Calculated properties

With RPBE ΔSCF on r2SCAN+rVV10 geometries, we obtain for a Br atom (bonded to 3 Ru of the surface) of reacted TiBr4 (split into Br3Ti (on O and Ru) and Br (on Ru)) on Ru(0001), with a quarter layer of O in hcp hollows (2×2) (coverage 0.99 per nm²) (remark: not checked against measurements; other products may be lower) a Br 3d5/2 BE shift (after adding the work function of the surface without adsorbates, reference: Br attached to Ti in TiBr4 vapor) of -1.68 eV.
Calculations on a Br atom (in BrSi; bonded to Si) of reacted SiBr4 (split into BrSi (on Co) and 3 × Br (on Co)) on clean Co(0001) (adsorbed at a surface density of 1.19 × 10¹⁴ per cm²) with RPBE ΔSCF on r2SCAN+rVV10 geometries (remark: not checked against measurements; other products may be lower) yield a Br 3d5/2 BE shift (after adding the work function of the surface without adsorbates, reference: Br attached to Si in SiBr4 vapor) of -2.26 eV.
With r2SCAN ΔSCF on r2SCAN+rVV10 geometries, we obtain for a Br atom (in Br3Si; bonded to Si, and to Hf of the surface; one of 2 alike) of reacted SiBr4 (split into Br3Si (on Hf and O) and Br (on Hf)) on bare (-111) surface of monoclinic HfO2 (adsorbed at a surface density of 0.76 × 10¹⁴ per cm²) (remark: not checked against measurements; other products may be lower) a Br 3d5/2 binding energy minus that of Br bonded to Si in gaseous SiBr4 of -0.65 eV, a Br 3d5/2 CLS in the initial-state approximation, relative to Br bonded to Si in isolated SiBr4 molecules of 0.44 eV and a final-state term of ΔBE(Br 3d5/2) vs. gas-phase SiBr4 (reference Br bonded to Si) of -1.09 eV.
Calculations on a Br atom (bonded to 2 Ga of the surface) of reacted HBr (split into Br (on Ga) and H (on O)) on beta-Ga2O3 (010) (clean surface) (adsorbed at a surface density of 0.73 × 10¹⁴ per cm²) with PBEsol ΔSCF on r2SCAN+rVV10 geometries (remark: not checked against measurements; the surface is metastable, as it has a lower form; other products may be lower) yield a Br 3d5/2 binding energy minus that of Br bonded to H in gaseous HBr of -1.63 eV.